We ran PBEsol on HSE06 geometries on a Ga–Zn defect pair (Ga(Si)–Zn(Si)) in diamond cubic Si (charge 0, spin 1/2, about Cs symmetry, nucleus: Si with 4 Si at 2.36 to 2.37 Å, 3.82 Å from the atom with the most spin, mean of 2 alike) (remark: probably depends on the cell's size) and found that its spin density integrated over the atom's Voronoi cell is 0.015 electrons.
When the dissociation of Mo(NH)F₅* into MoF₅* and NH* on Mo/N-terminated β-Mo₂N(001) is calculated with rev-vdW-DF2, the TS Mo···N distance (bond cleavage) is 2.21 angstrom, the TS imaginary mode frequency with a frozen slab (absolute value) is 68 cm^-1, the net QTAIM charge on the adsorbate in the transition state is -2.01 e and the zero-point energy correction to the forward activation energy is -0.03 eV.
We ran rev-vdW-DF2 on the reaction MoO₂(CH₃)Cl* + H* → MoO₂Cl* + CH₄* on the Mo(111) surface (remark: this method puts whole depositions too far uphill) and found that its ΔE_rxn (species adsorbed separately) is 0.03 eV.
When a surface Ru atom (bonded to H and 9 Ru, and to N of the adsorbate; 0.1 Å above the adsorbate-free surface's top heavy atom) beside the adsorbed product of the step NH3 → NH2* + H* (NH3 dissociates at a bond to H) on bare Ru(0001) (coverage 0.99 per nm²) is calculated with r²SCAN ΔSCF on r²SCAN+rVV10 geometries (remark: the product may have lower forms), the binding energy of the Ru 3d5/2 photoemission line (zero at the Fermi level, calibrated using one measured line) is 279.87 eV, the binding energy offset of the ruthenium 3d5/2 photoemission peak from the substrate's own peak is -0.12 eV, the Ru 3d5/2 BE shift from the substrate line (initial-state part only) is -0.08 eV and the screening component of the substrate-referenced ruthenium 3d5/2 binding-energy shift is -0.04 eV.
We ran B2GP-PLYP-D3(BJ)//ωB97X-D3(BJ) on the gas-phase ion-pair formation e⁻ + Ti(O)H → TiO⁺ + H⁻ + e⁻ (remark: not checked against measurements) and found that its thermochemical reaction threshold ΔE(0 K) is 8.72 eV.
We ran TASK on interstitial O near the interface of amorphous HfO2 on amorphous InGaZn4O7 (2.8 Å into the amorphous InGaZn4O7 from interface 1, bonded to 1 In + 1 O + 1 Zn at charge +1, bonded to 1 Ga + 3 Zn at charge -2) (remark: one site in one model; the glass itself may hold the carrier; its depth differs with its charge; the same calculation in HSE06 missed its lab check) and found that its (0/-2) charge transition level above the VBM of amorphous InGaZn₄O₇ is 0.70 eV.
We ran r2SCAN on ZrO₂ in the monoclinic P21/c phase with cation-site fractions of 6.25% Gd and 3.12% Ti and a compensating O-site vacancy fraction of 1.56% (no applied stress, one SQS realization with cell contents Zr₂₉Gd₂TiO₆₃) and found that its mean strain-clamped static permittivity, electronic plus ionic is 20.3, its ε_min^S (static, smallest principal value) is 17.4, its second-largest principal static permittivity at constant strain is 21.0 and its maximum principal static dielectric constant, strain-clamped is 22.6.
We ran LAK ΔSCF on r²SCAN geometries on the nearest metal to an H on metal at interstitial H (charge -1) in amorphous In-Ga-Zn oxide (In:Ga:Zn = 1:2:1) (remark: not checked against measurements; a learned potential made the glass; without the cell's charged background, about 0.2 eV higher per unit of positive charge; most sites include a lasting rearrangement of the glass; most sites probably have a lower form) and found that its mean Ga 2p core-level binding-energy shift over 5 Ga sites (relative to the Ga mean in the defect-free film) is -0.38 eV, its minimum Ga 2p core-level binding-energy shift over 5 Ga sites (relative to the Ga mean in the defect-free film) is -0.61 eV, its maximum ΔEB(Ga 2p) over 5 Ga-occupied sites, referenced to the mean for Ga in the defect-free film is 0.17 eV, its mean Zn 2p core-level binding-energy shift over 8 Zn sites (relative to the Zn mean in the defect-free film) is -0.05 eV, its minimum Zn 2p core-level binding-energy shift over 8 Zn sites (relative to the Zn mean in the defect-free film) is -0.47 eV and its maximum ΔEB(Zn 2p) over 8 Zn-occupied sites, referenced to the mean for Zn in the defect-free film is 0.29 eV.
When the gas-phase dissociative ionization e⁻ + GaMe2(NiPr2) → GaMe2⁺ + NiPr2 + 2 e⁻ is calculated with r²SCAN-D4//ωB97X-D3(BJ) (remark: not checked against measurements), the thermochemical reaction threshold ΔE(0 K) is 9.09 eV.
We ran PBEsol on r²SCAN geometries on Al_Ta in a-Ta₄N (averaged over sites) (remark: not checked against measurements; a learned potential made the glass) and found that its substitutional defect formation energy (bulk Al and bulk Ta reservoirs) is 0.16 eV.
We ran transition-state theory on r²SCAN+rVV10 on the reaction RuCpEt(CO)2 → RuC9H10O2* (in which the surface's Si-N bond parts; RuCpEt(CO)2 = dicarbonyl(cyclopentadienyl)(ethyl)ruthenium) at a full inhibitor layer of acetic acid (bound by AcOH + NH2* → C2H3O2* + NH3; 4.3 per nm²) on amorphous Si₃N₄ with 4.3×10¹⁴ cm⁻² NH₂ and 4.3×10¹⁴ cm⁻² NH (1.16 nm² supercell, gas pressure 10 Pa) (remark: not checked against measurements; its edge-sharing tetrahedra may be unusually reactive; one patch of a glass that a learned potential made; the product can fall back, so it assumes a further step that takes 1 s; the slab has a lower form; with estimated vibrations) and found that its log₁₀ of the net reaction rate per surface site (s⁻¹) at 150 °C, side reactions ignored is -14.7, its log₁₀ of the net reaction rate per surface site (s⁻¹) at 250 °C, side reactions ignored is -12.6 and its log₁₀ of the net reaction rate per surface site (s⁻¹) at 350 °C, side reactions ignored is -12.2.
When the reaction of [Cu(H₂O)₄]⁺ with C₃H₃NS in water to give [Cu(C₃H₃NS)(H₂O)₃]⁺ and H₂O (ligand, in any protonation state: thiazole) is calculated with ωB97M-V/SMD//B3LYP-D4 with 12 explicit outer waters (remark: this method missed its lab check; the method's mean absolute error on like measurements is 1.8 log units), the log10 K_assoc at T = 25 °C is 5.2 and the ΔG° of reaction at 25 °C is -29.9 kJ/mol.
We ran scalar-relativistic ωB97M-V on an isolated pair of neutral Se and Sr atoms (lowest electronic state found, relative to the separate atoms) (remark: not checked against measurements) and found that its E_int at R = 2.2 Å is -1.653 eV and its E_int at R = 2.4 Å is -2.705 eV.
When an In atom (bonded to 5 O; 2.48 Å from the defect) at interstitial H (charge +1; as a hydroxyl; nearest metals In at 2.5 Å, In at 2.7 Å, In at 2.7 Å, Ga at 2.7 Å and Ga at 2.8 Å) in InGaZnO₄ in the amorphous phase is calculated with r2SCAN (remark: not checked against measurements; a learned potential made the glass; without the cell's charged background, about 0.2 eV higher per unit of positive charge; with the core hole its sign may differ), the initial-state contribution to the In 1s binding energy shift from the average over In atoms in the defect-free film is 0.10 eV and the In 1s binding energy shift in the initial-state approximation, relative to the same atom without the defect is 0.38 eV.
When the reaction O-[C4H12NSi]* + HfI4 → O-HfI3* + [C4H12NSi]I at a full inhibitor layer of bis(dimethylamino)dimethylsilane (bound by SiMe2(NMe2)2 + H* → SiC4H12N* + C2H7N; 2.1 per nm²), less one molecule per cell, on amorphous SiO2 with 4.1 OH per nm² (1.45 nm² cell, gas at 10 Pa) is calculated with transition-state theory on ωB97M-V//r²SCAN+rVV10 (remark: not checked against measurements; one patch of a glass that a learned potential made; the reference layer relaxed to a lower form; the slab has a lower form; with estimated vibrations), the log₁₀ of the net reaction rate per surface site (s⁻¹) at 150 °C, side reactions ignored is -8.3, the log₁₀ of the net reaction rate per surface site (s⁻¹) at 250 °C, side reactions ignored is -6.5 and the log₁₀ of the net reaction rate per surface site (s⁻¹) at 350 °C, side reactions ignored is -5.7.
When monoclinic (P21/c) Hf0.5Zr0.5O2 with Y on 12.5% of the cation sites and Nb on 12.5% of the cation sites (stress-free, one quasi-random Hf12Zr12Y4Nb4O64 cell) is calculated with r²SCAN+rVV10 (remark: not checked against measurements), the energy relative to the polar orthorhombic Pca2_1 phase is -20.0 meV per formula unit.